{"formula": "R-3m Sr3V2O8 (0001) deposited on F-43m AlAs (110)", "xc": "r²SCAN+rVV10", "work of separation per unit area [J/m²]": 0.724, "minimum distance across the interface d_min [angstrom]": 1.80, "interface dipole [eV]": -2.94}
{"formula": "I4/mmm Ba2ZrO4 (110)/P2_1/c TaON (100) heterostructure", "xc": "r²SCAN+rVV10 with HSE06 band edges", "VBM of the film relative to the substrate [eV]": 0.135, "CBM of the film relative to the substrate [eV]": 1.67}
{"formula": "NaPd4Zn8", "sg": "I4/mmm", "case": "partner: Mg(0001), face: (1 0 0)", "xc": "a learned potential, on a structure that it relaxed and DFT didn't", "Wad on Mg(0001) (MLIP energies and geometry, not DFT-relaxed) [J/m²]": 1.97, "wetting ratio with the magnesium (0001) surface predicted by a machine-learning force field on a geometry optimised by that force field and not by DFT": 1.523}
{"formula": "Pnma SrZrO3(001) on Pn-3m Cu2O(110)", "xc": "r²SCAN+rVV10 with HSE06 band edges", "VBM of the film relative to the substrate [eV]": -2.40, "CBM of the film relative to the substrate [eV]": 0.956}
{"formula": "In0.0625Ga0.9375As/In0.4375Al0.4375Ga0.125As heterojunction, coherently strained to (001)-oriented GaAs", "xc": "HSE06 with spin–orbit coupling", "CBM of the second layer relative to the first layer [eV]": 0.137, "VBM of the first layer relative to the second layer [eV]": 0.119, "computed band gap Eg of the first layer [eV]": 1.19, "computed band gap Eg of the second layer [eV]": 1.45}
{"formula": "Ca(OH)2/PdSe2 bilayer", "xc": "r²SCAN+rVV10 with HSE06 band edges", "remark": "this method failed a lab check: barrier for holes", "VBM of the bottom layer relative to the top layer [eV]": 0.235}
{"formula": "P-6m2 WC (11-20) deposited on Pmn2_1 Cu2MgSiSe4 (010)", "xc": "r²SCAN+rVV10", "remark": "this method failed a lab check: work of separation", "work of separation per unit area [J/m²]": 1.83}
{"formula": "P6_3/mmc Mg (0001) deposited on Fm-3m Mg2Sn (111)", "xc": "r²SCAN+rVV10", "minimum distance across the interface d_min [angstrom]": 2.98, "interface dipole [eV]": 0.538}